Computed values

Task: estimate the optB88-vdW on rev-vdW-DF2 geometries result for an ordered monolayer of the carboxylic acid C13H10O2 (R-COOH → RCOO* + ½ H2, R = biphenyl-4-yl) on clean copper (100) surface (4.51 molecules/nm², 2 per cell) (remark: not checked against measurements; noisy by about 0.05 eV).
Answer: Φ_bare 4.83 eV